Computed values

Ir(111), with a quarter layer of O in fcc hollows (2×2), etch step HBr(g) → Br (on 1 Ir) + H (on 1 O) (HBr splitting its H-Br bond, starting over Ir and O), 1.02 nm² cell
functional: rev-vdW-DF2//r²SCAN+rVV10
remark: not checked against measurements
energy of adsorption before the reaction step (negative if bound): -0.63 eV
ΔE_rxn (separated reactants → product): -1.29 eV